Calculated properties

Sc4ZrN4 (I4/m)
functional: r2SCAN meta-GGA
mean atomic volume: 12.9 Å^3/atom

rhombohedral Ta2CAs2(0001) surface (#166)
functional: r2SCAN+rVV10
electron work function: 5.76 eV

hexagonal W5B4C3 (#187)
functional: r2SCAN meta-GGA
enthalpy of formation: -0.27 eV atom⁻¹

triclinic CuPt2SnO7 (#2)
functional: r2SCAN+U
density: 9.20 g/cm³
energy above the convex hull of competing phases: 75 meV per atom

hexagonal Sc2WOs3(10-11) surface (#194)
functional: DFT-LDA
electron work function: 3.75 eV

triclinic Ba2Te7O16 (#1)
functional: r2SCAN meta-GGA
density: 5.15 g/cm³
cohesion energy: 4.05 eV atom⁻¹

rhombohedral CaSc7O4 (#160)
functional: r2SCAN meta-GGA
enthalpy of formation: -2.00 eV atom⁻¹

cubic CaGa2O4 (#227), temperature: 300, carriers: electrons, doping: 19
functional: r2SCAN meta-GGA
n-type power factor anisotropy at 300 K (AMSET, best-axis peak over worst-axis value at the same doping): 1.0
maximum figure of merit zT under electron doping at 300 K using an assumed lattice thermal conductivity: 0.10
electron deformation potential: 5.8 eV
high-frequency dielectric constant ε∞ used in the AMSET calculation: 3.7
static dielectric constant used in AMSET: 11.4
effective polar phonon frequency in energy units: 73 meV

orthorhombic CrFeB4(111) surface (#59)
functional: r2SCAN meta-GGA
surface energy γ: 2.93 J/m^2

rhombohedral ScTiH4(01-12) surface (#166)
functional: r2SCAN+rVV10
surface energy γ: 1.32 J/m^2

monoclinic CsRbSiO3 (#12)
functional: PBE0
computed electronic band gap: 6.13 eV

orthorhombic WP
functional: the bands' velocities (r2SCAN, with PBEsol's spin-orbit correction)
plasma energy ħω_p calculated with r2SCAN, including any SOC shift: 3.55 eV

triclinic Ag2VO2(AsO4) (#2)
functional: HSE06 hybrid DFT
computed smallest direct band-gap energy Eg,dir: 2.96 eV
computed energy gap including spin-orbit interaction: 2.89 eV

rhombohedral CaPd3B (#160)
functional: r2SCAN meta-GGA
magnetic moment per atom: 0.00 μB/atom

cubic K2Sn2O3
functional: ensemble Monte Carlo (on r2SCAN's valleys corrected by HSE06)
remark: with couplings borrowed from higher states
peak drift velocity vp of electrons: 0.82 10⁷ cm/s
field E at which electron vd reaches 90% of v_max: 590 kV/cm
MC-simulated electron mobility μn along the applied field: 31 cm² V⁻¹ s⁻¹
average electron energy at 300 kV/cm: 0.065 eV
mean electron velocity over the first 50 nm of travel (E = 300 kV/cm): 0.54 10⁷ cm/s
drift velocity of electrons in an electric field of 300 kV/cm: 0.55 10⁷ cm/s

orthorhombic YNi2ScO7 (#74)
functional: r2SCAN+U
bulk modulus K: 219 GPa

hexagonal InGaSe2 (#187), temperature: 300, mass of: Ga, mass: 114.8
functional: Boltzmann equation in r2SCAN+rVV10, with Ga's mass set to 114.8
average lattice thermal conductivity at 300 K (BTE, r2SCAN) with the atomic mass of one element changed: 8.97 W/(m·K)
largest eigenvalue of κ_lat (r2SCAN, phonon BTE, T = 300 K, one element's mass altered): 12.99 W/(m·K)
lowest directional κL at 300 K (r2SCAN, phonon BTE, mass of one element altered): 0.94 W/(m·K)
ratio of maximum to minimum directional lattice thermal conductivity at 300 K from the Boltzmann transport equation with r2SCAN and an altered atomic mass for one element: 13.81
isotopically pure average lattice thermal conductivity at 300 K (r2SCAN, BTE, one element's mass changed): 9.27 W/(m·K)
r²SCAN BTE mode-averaged phonon linewidth normalized by frequency at 300 K with mass substitution on one element: 0.79 %

Bi5Pt6O16 (P1)
functional: a learned potential, on a structure that the potential relaxed and DFT didn't
mean atomic volume of the structure optimised with a machine-learned potential and not with DFT: 13.04 Å^3/atom
formation energy from a machine-learning potential on its own relaxed structure without DFT relaxation: -0.786 eV atom⁻¹
MLIP energy above competing phases (MLIP-relaxed structure, no DFT relaxation): 95 meV per atom

rhombohedral CsNaGd2S4 (#166)
functional: r2SCAN+rVV10
density: 4.79 g/cm³
energy above the convex hull of competing phases: 4 meV per atom
cohesion energy: 4.97 eV atom⁻¹

Sc2SnO4 (Pnma)
functional: B3LYP
optical dielectric constant: 5.16
min ω_opt(Γ): -71 1/cm
highest zone-centre phonon wavenumber with the longitudinal-optical (LO) correction: 674 1/cm

YbGaC3 (P6/mmm)
functional: r2SCAN meta-GGA
enthalpy of formation: -0.31 eV atom⁻¹

tetragonal CsTaW2N6(100) surface (#88)
functional: r2SCAN meta-GGA
surface energy γ: 0.74 J/m^2

rhombohedral Bi6O6TeBr4 (#166)
functional: Meep, on r2SCAN with the gap of HSE06
extinction ratio of the wire-grid polariser at a wavelength of 248 nm: 37.5 dB
wire grid polarizer transmission (248 nm): 43 %

hexagonal MgZrTe2 (#194)
functional: r2SCAN+rVV10
computed electronic band gap: 0.00 eV

hexagonal Sc3HfN4 (#194)
functional: r2SCAN meta-GGA
enthalpy of formation: -2.11 eV atom⁻¹

MgTiSb2O8 (P2), temperature: 300, grain: 20
functional: Boltzmann equation in PET-MAD, on a structure that the potential relaxed and DFT didn't
orientationally averaged κph at T = 300 K from the BTE with MLIP force constants: 11.91 W/(m·K)
κph at 300 K along the most thermally conductive direction, from the BTE using a machine learning potential (MLP): 14.58 W/(m·K)
smallest eigenvalue of κ_lat (ML potential, phonon BTE, T = 300 K): 10.44 W/(m·K)
max-to-min anisotropy ratio of the phonon thermal conductivity at 300 K from BTE calculations with a machine-learned force field: 1.40
average isotopically pure lattice thermal conductivity at 300 K (BTE, machine-learning potential): 11.98 W/(m·K)
MLIP-BTE average phonon linewidth normalized by frequency at 300 K: 1.20 %

rhombohedral CaYHf2N4 (#166)
functional: r2SCAN meta-GGA
mean atomic volume: 12.9 Å^3/atom

orthorhombic Sr2Pt2Ag (#71)
functional: isotropic Eliashberg theory in r2SCAN
Tc (iso. Eliashberg, r2SCAN): 0.0 K

orthorhombic Pt2AuO6 (#58)
functional: r2SCAN meta-GGA
mean atomic volume: 11.1 Å^3/atom

rhombohedral Sr3Bi2O6 (#161)
functional: r2SCANh
mean atomic volume: 17.9 Å^3/atom

monoclinic Cu3GeO4 (#12), temperature: 300
functional: r2SCAN+U
remark: without scattering by spins
largest principal value of the r2SCAN+U BTE lattice thermal conductivity tensor at 300 K: 32.96 W/(m·K)
average κL at 300 K without isotope scattering (r2SCAN+U, phonon BTE): 24.80 W/(m·K)
r2SCAN+U phonon thermal conductivity in the a direction at 300 K from Boltzmann transport theory: 32.56 W/(m·K)
b-axis lattice thermal conductivity κl at T = 300 K from Boltzmann transport theory at the r²SCAN+U level: 27.82 W/(m·K)
c-axis lattice thermal conductivity at 300 K from the Boltzmann transport equation with r2SCAN+U: 12.06 W/(m·K)

orthorhombic ZnGeN2 (#26)
functional: r2SCAN meta-GGA
bulk modulus K: 187 GPa